crystal	case	method	remark	⟨d_bond⟩ in cation layer 1 from the higher-E_vac face [Å]	⟨d_bond⟩ in cation layer 2 from the higher-E_vac face [Å]	⟨d_bond⟩ in cation layer 3 from the higher-E_vac face [Å]	⟨d_bond⟩ in cation layer 4 from the higher-E_vac face [Å]	⟨d_bond⟩ in cation layer 5 from the higher-E_vac face [Å]
a free-standing (111) film of 5 cation layers cut from non-polar orthorhombic (Pbcn) Hf0.5Zr0.5O2	indexed on a 4.9 × 5.7 × 5.2 Å cell, Hf and Zr in alternate planes, with 2 × (O replaced by 2 F) on each face per 48 Å² cell	r2SCAN+rVV10	not checked against measurements	2.050	2.089	2.088	2.089	2.050